First-principles data

crystal  system  functional  remark  adsorption energy (negative if bound) [eV]
SiHCl3 on Ru(0001) with every fcc hollow filled by H  undissociated, 0.99 molecules/nm²  vdW-DF2  not checked against measurements  -0.36